DFT results

LAK predicts that rhombohedral SrSc₂HfO₆ [R3̄] has a formation energy of -3.67 eV/atom. PET-OMat-S (machine-learned potential) predicts that LaMn2Sn2N [Cmmm] has a formation energy of -0.34 eV/atom.